TaCoSi (space group Pnma) was studied in r2SCAN meta-GGA, where its degree of current spin polarization (negative when minority-spin dominated) equals 0.00 %, its lowest intraband plasma frequency over all polarization directions equals 1.18 eV, its maximum plasma frequency over all directions equals 1.75 eV, its ρλ equals 55.0 10⁻¹⁶ Ω m², its ρ × λ (best axis) equals 41.2 10⁻¹⁶ Ω m² and its resistivity–mean free path product along the least favorable axis equals 75.6 10⁻¹⁶ Ω m².